Computed values

## W2TaMoGe2Si6 [I4mm]
DFT-LDA results
remark: doubtful: it includes the strain energy of another functional's geometry
alloy formation enthalpy from the P4mm parent compounds WMoGeSi<sub>3</sub> and WTaGeSi<sub>3</sub>: 9.217 meV atom⁻¹